Simulation summary

With rSCAN, we obtain for Ga1 In1 Se2 (space group Pmn21, #31) a computed band gap of 1.0 eV.
With DFT-PBE, we obtain for Al2 Ga1 In1 Se6 (space group R3, #146) ((0001) biaxial strain, ε = +1.2%) a cell length a of 6.713 angstrom, a length of lattice vector c of 17.73 angstrom, a ρ_calc of 5.127 g/cm3, an average nearest-neighbour interatomic distance of 2.600 angstrom, a minimum first-shell coordination distance d_min of Se of 2.570 angstrom and a longest Se bond length in the first coordination shell of 2.855 angstrom.
With DFT-PBEsol, we obtain for C3 N1 Nb2 Zr2 (space group R-3m, #166) (lattice fixed to that of Hf2Zr2C3N) an average nearest-neighbour interatomic distance of 2.287 angstrom and an average nearest-neighbor distance at the 6-coordinate Nb site of 2.265 angstrom.
With PBEsol+D3(BJ), we obtain for cupric oxide (space group P42/mmc, #131) an average DOS within approximately ±0.2 eV of the Fermi level of 0.551 states/eV per atom and a mean magnitude of the group velocity on the Fermi surface of 3.026 10⁵ m/s.
Calculations on Cd3 Hg2 Te5 (space group I-4m2, #119) with DFT-PBEsol yield a cell volume per atom of 34 Å^3/atom.
With DFT-HSE06, we obtain for As2 Pb1 Si1 (space group P3m1, #156) a computed band gap of 0.0 eV.
Calculations on Hf1 N4 Nb3 (space group Pm-3m, #221) with DFT-PBEsol yield a formation enthalpy of -1.4 eV/atom.
With DFT-PBEsol, we obtain for Cd2 Mo1 O7 Si1 (space group Cm, #8) a Hill shear modulus of 31.99 GPa, a Young's modulus E in the Hill approximation of 86.48 GPa, a Poisson's ratio νH in the Hill approximation of 0.352, a polycrystalline longitudinal elastic wave velocity vl of 5.253 km/s and a vt (polycrystal) of 2.513 km/s.
Calculations on HfZr4C2N3 (space group R-3m) (+2.4% uniaxial strain along [0001]) with r2SCAN+rVV10 yield an average DOS within approximately ±0.2 eV of the Fermi level of 0.247 states/eV per atom.
Calculations on H4 O3 Sr1 (space group Pmc21, #26) with optB88-vdW (remark: doubtful) yield a harmonic mean of the directional hole effective masses of 2.916 m_e.
With DFT-PBEsol, we obtain for In2 N3 Y1 (space group P-3m1, #164) (remark: doubtful) a harmonic mean of the directional hole effective masses of 0.632 m_e.
Calculations on Ni3 Ta1 (space group Fm-3m, #225) with DFT-PBEsol yield a ρ_calc of 12.27 g/cm3, an average nearest-neighbour interatomic distance of 2.503 angstrom, a cell length a of 5.781 angstrom and an average nearest-neighbor distance at the 8-coordinate Ni site of 2.503 angstrom.